Simulation summary

Q: What does r2SCAN meta-GGA give for a (110)-oriented surface of HfIr₅Ta₄ [P4/mmm, no. 123] (thickness t = 6.1 Å)?
A: The DOS near EF (about ±0.2 eV) is 0.814 states/eV per atom.

Q: What does DFT (PBEsol) give for a (100)-cut slab of CuMg₄Zn (approximately 13 Å thick, with Cd on the outermost Mg sites)?
A: The DOS near EF (about ±0.2 eV) is 0.373 states/eV per atom.

Q: What does HSE06 hybrid DFT give for the (100) surface of LaHfNbN3 [P21/m] (11.1 Å film)?
A: The DOS near EF (about ±0.2 eV) is 0.315 states/eV per atom.

Task: estimate the HSE06 hybrid DFT result for a (101)-oriented surface of L10 IrNb (thickness t = 4.6 Å) (remark: doubtful: the cells may differ in a second way, such as a distortion that only some of them made, so their differences needn't come from the stated change).
Answer: DOS near EF (about ±0.2 eV) 0.679 states/eV per atom

Task: estimate the optB86b-vdW result for a (100)-oriented surface of Al₃NbTi₂ [Cmmm, no. 65] (thickness t = 9.9 Å).
Answer: DOS near EF (about ±0.2 eV) 0.806 states/eV per atom

Task: estimate the HSE12s result for the (001) surface of NbMoSi [Pnma] (4.0 Å film).
Answer: DOS near EF (about ±0.2 eV) 0.759 states/eV per atom

Task: estimate the r2SCAN+D3(BJ) result for a (100)-oriented surface of Ba₂InMg₆ [C2/m, no. 12] (thickness t = 5.3 Å).
Answer: DOS near EF (about ±0.2 eV) 0.742 states/eV per atom

Task: estimate the WC result for a (110)-oriented surface of L21 AlHfNi₂ (thickness t = 8.5 Å).
Answer: DOS near EF (about ±0.2 eV) 0.568 states/eV per atom

Task: estimate the optPBE-vdW result for the (001) surface of Sc6Ru5Ge [Immm] (20.2 Å film).
Answer: DOS near EF (about ±0.2 eV) 0.645 states/eV per atom

Q: What does mBEEF give for a (110)-oriented surface of TiW₃ [Fm3̄m, no. 225] (thickness t = 6.7 Å)?
A: The DOS near EF (about ±0.2 eV) is 0.987 states/eV per atom.

Q: What does r2SCAN+D3(BJ) give for a free-standing 2D crystal of Mo₂ReS₄Se₂ [Cm, no. 8] (2 layers thick)?
A: The DOS near EF (about ±0.2 eV) is 0.559 states/eV per atom.

Q: What does LDA (VWN) give for In₃TiZr₄ [I4/mmm, no. 139]?
A: The DOS near EF (about ±0.2 eV) is 0.985 states/eV per atom.